Computed values

We ran binary-encounter-Bethe (BEB) theory on G0W0 levels//ωB97X-D3(BJ) on gaseous GeF4 (name: germanium tetrafluoride) (remark: not checked against measurements) and found that its electron-impact total ionization cross section (TICS) at 20 eV is 0.675 Å², its electron-impact total ionization cross section (TICS) at 30 eV is 2.82 Å², its electron-impact total ionization cross section (TICS) at 50 eV is 5.24 Å², its electron-impact total ionization cross section (TICS) at 70 eV is 6.32 Å², its electron-impact total ionization cross section (TICS) at 100 eV is 6.85 Å² and its electron-impact total ionization cross section (TICS) at 200 eV is 6.36 Å².